When the Va(Zn)–N(Se) complex in zinc-blende ZnSe (C3v-symmetric defect, net charge -2) is calculated with r²SCAN, the mean distance from N to 3 Zn neighbours (for the defect's N, 64-site cell, one k-point) is 1.958 Å and the net spin moment is 1 μB.

When the N(O)–Ag(Zn) complex in B4 zinc oxide (C3v-symmetric defect, net charge -1) is calculated with HSE06 at r2SCAN's lattice, the mean distance from N to 3 Zn neighbours (for the defect's N) is 1.922 Å.